Compound  Space group  Method  Remark  Magnetization M [Bohr magnetons per atom]
Sc3CrO6  R-3  r²SCAN  the magnetic order is undecided  0.00
double perovskite Ca2FeWO6  -  r2SCAN+U  -  0.00
MgHg12  Im-3  r²SCAN  -  0.00
ZrZnGa2  P4/mmm  r²SCAN  -  0.00
Hf2TiO6  P21/c, monoclinic  r2SCAN0  -  0.00
Sr4CaGe3  I4/mcm, tetragonal  r²SCAN  -  0.00
Tb4CoAg  F-43m, cubic  r²SCAN  4f moments left out  0.00
Y2TiN3  Immm, orthorhombic  r²SCAN  -  0.00
AlAsO4  P3121, trigonal  r2SCAN+rVV10  -  0.00
LiTi3O6  Cm, monoclinic  r²SCAN  the magnetic order is undecided  0.10
BaSr2O3  P-3m1, trigonal  r2SCAN0  -  0.00
Na5Zr2F13  C2/m, monoclinic  r²SCAN  -  0.00
Ba2Sn  Pnma, orthorhombic  vdW-DF3-opt2  -  0.00
Lu5Ge4  Cmce, orthorhombic  r²SCAN  -  0.00
Li5NbO5  C2/m  r2SCANh  -  0.00
monoclinic ZrO2  P21/c, monoclinic  r2SCANh  -  0.00
Ti3Bi  Cmcm, orthorhombic  r²SCAN  -  0.00
PrAsSe  P4/nmm, tetragonal  r2SCAN+rVV10  4f moments left out  0.00
Cu2Ga2Te3Se  C2, monoclinic  HSEsol  -  0.00
LiY6Ni2  Immm  PBEsol  -  0.00
Ba(OH)I  P63mc, hexagonal  HSE06+D3  -  0.00
Mn2ZnC  P63/mmc  r²SCAN  the magnetic order is undecided  0.00
LaMg3Rh  P21/m, monoclinic  r²SCAN  -  0.00
Sr3Cu2Si3  Amm2  r²SCAN  the magnetic order is undecided  0.06